Within HSE06, Y at Hf's lattice site in an m-HfO2(010) stack between TiN(001) electrodes, excess O 3.7 nm⁻² (2.8 Å from the electrode's outer plane at interface 1, at a site bonded to 6 O, 9.4×10¹³ per cm²) (remark: one site in one model; only its sign was checked against measurements) is found to have a shift of the electron barrier (positive if the effective work function rises) of 0.26 eV.